Calculated properties

HSE06+SOC predicts that valence-band holes in CaO2H2 (No. 15) has a Seebeck coefficient S at T = 600 K and doping concentration 1e+18 cm⁻³ of 782 uV/K, a Seebeck coefficient S at T = 600 K and doping concentration 1e+19 cm⁻³ of 584 uV/K, a Seebeck coefficient S at T = 600 K and doping concentration 1e+20 cm⁻³ of 388 uV/K and a Seebeck coefficient S at T = 600 K and doping concentration 1e+21 cm⁻³ of 204 uV/K.
r2SCAN+U and HSE06 predicts that Pd3NiCaO8 (No. 166) has a vibrational frequency with the highest IR intensity of 529 cm^-1, an intensity of the strongest infrared line of 4935 km/mol, a total integrated IR intensity of 7416 km/mol and a highest LO frequency of the IR-active modes of 647 cm^-1.
r2SCAN+U gives Cr4FeMgO8 (No. 8) a net magnetic moment μ of 0.14 μB/atom.
r2SCAN+SOC gives conduction-band electrons in SrB4O7 (No. 31) a Seebeck coefficient S at T = 900 K and doping concentration 1e+18 cm⁻³ of -709 uV/K, a Seebeck coefficient S at T = 900 K and doping concentration 1e+19 cm⁻³ of -511 uV/K, a Seebeck coefficient S at T = 900 K and doping concentration 1e+20 cm⁻³ of -317 uV/K and a Seebeck coefficient S at T = 900 K and doping concentration 1e+21 cm⁻³ of -151 uV/K.
r2SCAN+rVV10 and r2SCAN gives Rb2S2 (No. 189) a vibrational frequency with the highest IR intensity of 151 cm^-1, an intensity of the strongest infrared line of 133 km/mol, a total integrated IR intensity of 308 km/mol and a highest LO frequency of the IR-active modes of 192 cm^-1.
r2SCAN+rVV10 and HSE06 predicts that C8H10CoN4O6S2 (P-1) has a vibrational frequency with the highest IR intensity of 3002 cm^-1, an intensity of the strongest infrared line of 6762 km/mol, a total integrated IR intensity of 37069 km/mol and a highest LO frequency of the IR-active modes of 3522 cm^-1.
r2SCAN gives MgCd2ZnO4 (Imma) a highest LO frequency of the IR-active modes of 540 cm^-1.
HSE06+SOC gives conduction-band electrons in GaSr3N3 (No. 176) a Seebeck coefficient S at T = 600 K and doping concentration 1e+18 cm⁻³ of -411 uV/K, a Seebeck coefficient S at T = 600 K and doping concentration 1e+19 cm⁻³ of -220 uV/K and a Seebeck coefficient S at T = 600 K and doping concentration 1e+20 cm⁻³ of -75 uV/K.
r2SCAN gives Li3Nd3W2O12 (Ia-3d) an average vibrational frequency of the lithium atoms of 462 cm^-1, an average vibrational frequency of the neodymium atoms of 139 cm^-1, an average vibrational frequency of the tungsten atoms of 182 cm^-1 and an average vibrational frequency of the oxygen atoms of 442 cm^-1.
r2SCAN gives In3Ir (No. 62) an upper limit of the phonon spectrum of 200 cm^-1, an average phonon frequency ⟨ω⟩ of 112 cm^-1, a θD (from mean phonon frequency) of 214 K, a largest frequency gap in the phonon band structure of 0 cm^-1, a vibrational zero-point energy of 20.8 meV/atom and an isochoric specific heat capacity (298 K) of 0.181 J/g·K.
Experiment gives CdI2 (CdI2 type, P-3m1) a Debye temperature of 123.7 K (298 K, from elastic constants, Hill average of single-crystal elastic constants, Brillouin scattering). r2SCAN+rVV10 gives CdI2 (No. 166) an upper limit of the phonon spectrum of 150 cm^-1, an average phonon frequency ⟨ω⟩ of 80 cm^-1, a θD (from mean phonon frequency) of 153 K, a largest frequency gap in the phonon band structure of 0 cm^-1, a vibrational zero-point energy of 14.8 meV/atom and an isochoric specific heat capacity (298 K) of 0.201 J/g·K.
r2SCAN+SOC gives InBi2AgS5 (No. 36) (remark: The undoped crystal's own electrons and holes change the coefficient by 10 μV/K or more up to 10¹⁸ per cm³ at 900 K, and the second set's often at heavier doping and lower temperature too. Those values hang on the gap, and on giving electrons and holes the same relaxation time. r2SCAN usually makes a gap too narrow. HSE06 gives these bands a gap of 1.51 eV) an intrinsic carrier density at 600 K of 9.3e+15 cm^-3 and an intrinsic carrier density at 900 K of 4.7e+17 cm^-3.